First-principles data

Crystal & Symmetry & Method & λ at the reflectance dip [nm] & Reflectance at the local minimum of the reflection spectrum [%] \\
\hline
TaAuAl2 & #123 & r2SCAN meta-GGA & 570 & 42 \\
ScNiPtZn & #119 & r2SCAN meta-GGA & 450 & 44 \\
WMnRuGa & F-43m & r2SCAN meta-GGA & 460 & 59 \\
Ti2Ni3Al & Cmmm & r2SCAN meta-GGA & 650 & 39 \\